{"formula": "AgCu₃O₁₂V₄", "sg": "No. 204", "case": "(110) facet, 2 O termination above Cu₂V₂O₂", "xc": "r2SCAN", "work function [eV]": 5.65}
{"formula": "Cu₂GaSSe₂", "sg": "No. 9", "case": "(110) facet, half a plane of Se termination above Cu", "xc": "r2SCAN", "work function [eV]": 5.45}
{"formula": "NbS₈VW₂", "sg": "No. 25", "case": "(010) facet, 2 S termination above VW", "xc": "r²SCAN+rVV10", "work function [eV]": 6.08}
{"formula": "MnFeAl12", "sg": "Amm2", "case": "(100) surface, ending in 2 Al over Al and FeAl2", "xc": "r2SCAN", "work function [eV]": 4.62}
{"formula": "pyrite-type As₂Si", "case": "(201) facet, As termination above As", "xc": "r2SCAN", "work function [eV]": 4.41}
{"formula": "MoPtTa₆", "sg": "No. 139", "case": "(001) facet, 2 Ta termination above 2 Ta and 2 Ta", "xc": "r2SCAN", "work function [eV]": 3.88}
{"formula": "Al₃Cu₂Hf₃Ir", "sg": "No. 189", "case": "(112̄1) facet, IrAl termination above Hf", "xc": "r2SCAN", "work function [eV]": 4.38}
{"formula": "AgBaGe₂In", "sg": "No. 119", "case": "(112) facet, Ge termination above BaAgIn", "xc": "r2SCAN", "work function [eV]": 3.77}